DFT results

According to HSE, LiMn(PO4)(OH) (P-1) (temperature: 300) has a relative weight of the four-phonon channel in the scattering of phonons that carry heat, from HSE06-based Boltzmann transport at room temperature of 10.2 % and a Λ at κ_cum/κ_L = 0.5 (HSE06 phonon BTE, 300 K) of 22.0 nm.

According to GGA-PBEsol, Ta2Ru3Pd3 (Pmmm) has a magnetization M of 0.0 μB per atom.